Calculated properties

formula  symmetry  system  functional  remark  result
Au$_{3}$Ag$_{7}$In$_{2}$ intermetallic  P3m1, No. 156  Zn on the Ag site (site 1 of 7), 1 out of 28  DFT (r2SCAN)  -  cell length a 2.995 Å; c-axis lattice parameter 28.31 Å; average bond length at the dopant site (12 nearest neighbors) 2.965 Å; lattice volume change on a per-atom basis -0.161 %
Ba2CaRuO6  I4/m  neutral Ca-on-Ba antisite, 30-atom cell  DFT (PBEsol)  not the ground state  average outward movement of the atoms coordinating the defect site -0.033 Å; maximum change in position of a host atom 0.497 Å
HfTiNi intermetallic  Pnma, No. 62  -  DFT (r2SCAN)  -  near-Fermi-level density of states (DOS, window half-width ≈ 0.4 eV) 0.822 states/eV per atom
Ca$_{2}$RhAl$_{3}$ intermetallic  P6$_{3}$/mmc, No. 194  (10-10) face, 14.4 Å thick film  hybrid DFT (HSE06)  doubtful: it includes the strain energy of another functional's geometry  surface energy σ 0.92 J/m^2